Calculated properties

[r²SCAN] Sr2MgReN4 (strontium magnesium rhenium nitride) (space group P2_1/m, no. 11): Re quadrupolar coupling constant CQ (absolute value) = 679 MHz, highest NQR transition frequency for Re = 184 MHz
[r²SCAN] Ca-In compound CaIn (space group Pm-3m, no. 221): elastic stiffness constant C11 = 47.4 GPa, elastic stiffness constant C12 = 33.3 GPa, elastic stiffness constant C44 = 40.2 GPa
[r2SCAN shifted to the HSE06 gap + spin-orbit coupling] Ag5BiSe4 (silver bismuth selenide) (space group C2/m, no. 12): long-wavelength refractive index = 4.00, electronic dielectric constant = 16.0, optical constant n at 589 nm = 3.65, optical birefringence (λ → ∞) = 0.144, birefringence at 589 nm = 1.181, optical absorption edge at 1 μm⁻¹ (direct transitions only) = 1.01 eV
[r²SCAN] BaNb2O6 (space group Pmma): energy separation ΔE to the next valence band = 0.00 eV
[r2SCAN + spin-orbit coupling] CsLiTlSb (cesium lithium thallium antimonide) (space group R3m, no. 160): hole-band spin splitting = 170 meV, spin splitting ΔCB = 250 meV
[r²SCAN] Ba-Pt-Cd compound BaPt2Cd4 (space group P4_2/mnm, no. 136): bulk elastic modulus = 78 GPa
[HSE] Rb2NaTiF6 (rubidium sodium titanium fluoride) (space group Immm, no. 71): theoretical smallest valence-to-conduction band separation at the same k-point = 3.26 eV
[r²SCAN] MgMnSn4 (space group I4/mcm): V/N = 23.1 Å³/atom